At the DFT-r2SCAN level, C14H14AgN5O3 (P2/c, #13) shows an electronic band gap at the r2SCAN level without SOC of 1.82 eV.